With HSE06 with spin–orbit coupling, we obtain for Ga$_2$SeS$_2$ [Imm2, #44] a undoped Seebeck coefficient with scattering by density of states (900 K) of -903 μV/K.